DFT results

Calculations on orthorhombic BaBr2 in Pnma with r2SCAN+rVV10 and r2SCAN yield a band center of the strongest IR absorption of 85 cm⁻¹, an intensity of the strongest infrared line of 57.6 km/mol, a combined IR intensity of all vibrational modes of 283 km/mol and a highest polar LO phonon frequency of 171 cm⁻¹.